DFT results

Formula  Space group  Functional  Volume per atom [Å^3/atom]
As₃Be₄Na  P4/mmm  PET-OMAD-S (machine-learned potential)  16.1